Calculated properties

Task: estimate the EAM (force field) result for CoFe7 in Fm-3m (remark: doubtful: the cell is unstable against strain in DFT).
Answer: bulk modulus 117 GPa

Task: estimate the r2SCAN result for Sc6CuAuAl4 in I4/mmm.
Answer: bulk modulus 88 GPa

Q: What does PBEsol give for La2PtAuGa4Al8 in I4/mmm?
A: The bulk modulus is 96 GPa.

Q: What does r2SCAN give for Sc2NiCu2 in I4/mmm?
A: The bulk modulus is 114 GPa.

Task: estimate the PBEsol result for Nb3VCr2Co2 in Cmcm.
Answer: bulk modulus 225 GPa

Task: estimate the SevenNet-0 (machine-learned potential) result for Co5CuTi6 in Cmmm.
Answer: bulk modulus 155 GPa

Q: What does PET-OMAD-S (machine-learned potential) give for AgTl5 in P4/mmm (in the unit cell of AgIn5)?
A: The bulk modulus is 69 GPa.

Task: estimate the PBEsol result for Sr4CaCd in P4/mmm.
Answer: bulk modulus 16 GPa

Task: estimate the PET-OMat-S (machine-learned potential) result for Mg3Pt3Ga2 in Immm.
Answer: bulk modulus 99 GPa

Task: estimate the PBEsol result for GaAlBSb3 in Cm.
Answer: bulk modulus 64 GPa

Task: estimate the PBEsol result for YLuBi2 in P4/mmm.
Answer: bulk modulus 60 GPa

Task: estimate the r2SCAN result for Ca2BiI in R-3m (in the unit cell of Sr2BiI).
Answer: bulk modulus 14 GPa

Q: What does HSE06 give for ZrFePd2 in I4/mmm?
A: The bulk modulus is 150 GPa.

Task: estimate the PBEsol result for Ta2CrCo in P4/mmm.
Answer: bulk modulus 243 GPa

Task: estimate the MACE-MPA-0 (machine-learned potential) result for FeNi3S4 in P-43m.
Answer: bulk modulus 58 GPa

Q: What does MACE-MPA-0 (machine-learned potential) give for Sc2Co9Ga in P4/mmm?
A: The bulk modulus is 152 GPa.

Task: estimate the PBEsol result for BaSbTe2F in P4/mmm.
Answer: bulk modulus 49 GPa

Q: What does MACE-MPA-0 (machine-learned potential) give for VMnFe in P4/nmm?
A: The bulk modulus is 185 GPa.

Task: estimate the r2SCAN result for In4Al3P6Sb in R3m.
Answer: bulk modulus 71 GPa

Q: What does PBEsol give for Ta2Re in I4/mmm?
A: The bulk modulus is 267 GPa.

Q: What does PET-MAD-S 1.6 (machine-learned potential) give for Pd2AuSn in Pmmm?
A: The bulk modulus is 124 GPa.

Q: What does MACE-MPA-0 (machine-learned potential) give for Sr2PbS3 in Immm?
A: The bulk modulus is 48 GPa.

Task: estimate the optB88-vdW result for GaBSb2 in P-4m2.
Answer: bulk modulus 59 GPa

Q: What does PET-OMAD-S (machine-learned potential) give for Au4Cu3In in I4/mmm?
A: The bulk modulus is 139 GPa.

Task: estimate the MACE-MPA-0 (machine-learned potential) result for TaCrPt6 in P-6m2.
Answer: bulk modulus 245 GPa

Task: estimate the PBEsol result for LaCu4Sn2 in I4/mcm.
Answer: bulk modulus 104 GPa

Q: What does PBEsol give for Mg2Sc2Li in I4/mmm (in the unit cell of Mg2Sc2Cu)?
A: The bulk modulus is 55 GPa.

Q: What does PET-OMat-S (machine-learned potential) give for In2Ga2S3Te in Pm (remark: doubtful: it relaxed to a cell whose proportions differ from the given one's by over 8%)?
A: The bulk modulus is 16 GPa.

Task: estimate the SOGGA result for La3RuPb in Pm-3m.
Answer: bulk modulus 58 GPa

Task: estimate the PET-OMAD-S (machine-learned potential) result for W4IrRhAl6 in P-3m1.
Answer: bulk modulus 211 GPa

Task: estimate the PET-OMat-S (machine-learned potential) result for Ti3Ga4 in Immm.
Answer: bulk modulus 110 GPa

Q: What does PBEsol give for LuGeSi in Cmcm (in the unit cell of YGeSi)?
A: The bulk modulus is 64 GPa.